r2SCAN+rVV10 gives one In atom on free-standing monolayer 1H-WSe2 with a vacancy of one W and all its six Se neighbours (remark: this method missed its lab check; the empty opening is metastable) an E_ads at the most favorable site, referenced to the isolated atom, positive for binding of 5.86 eV, an adsorption energy at the most stable site relative to bulk In, negative if more stable than the bulk of -3.21 eV and a ΔE at the most stable site, relative to an adatom on the defect-free sheet of -5.03 eV. HSE06+rVV10 on r2SCAN+rVV10 geometries gives Rh single atom on divacancy-defective freestanding h-BN monolayer (remark: the same calculation in r2SCAN+rVV10 missed its lab check) an E_ads at the most favorable site, referenced to the isolated atom, positive for binding of 7.51 eV, a ΔETS for atom permeation, referenced to the gas-phase atom of -6.85 eV, a ΔE at the most stable site, relative to an adatom on the defect-free sheet of -6.56 eV and an energy relative to an adatom on the pristine sheet at the transition state for passing through of -5.90 eV. rev-vdW-DF2 on r2SCAN+rVV10 geometries predicts that a free-standing graphene sheet with one S atom on it and a V6 pore (one missing hexagon) whose 6 edge atoms are replaced by N (remark: barely checked against measurements) has a binding energy Eb at the lowest-energy site (with respect to the isolated atom, positive for binding) of 2.03 eV. DFT-r2SCAN gives the defect pair of copper and off-center fluorine, each replacing one aluminum atom, in cubic Al (No. 225) (108-site supercell, 3.36 Å apart, on lattice sites 4.88 Å apart, sharing 2 host neighbours, F beside 3 Al) (remark: this method missed its lab check on indium's pairs in Cu and Ag; may include binding to the vacancy beside F; may not be converged with the k-mesh) a binding energy (positive for attraction) of 0.010 eV.